DFT results

compound, system, method, effective coordination number of Te, average bond length lav of Te [Å], effective coordination number of Zr, average bond length lav of Zr [Å], effective coordination number of O, average bond length lav of O [Å]
polar orthorhombic (Pca21) ZrO2 with Te on 6.25% of the cation sites, "stress-free, one quasi-random Zr30Te2O64 cell", r²SCAN+rVV10, 4.4, 2.051, 6.7, 2.149, 3.3, 2.143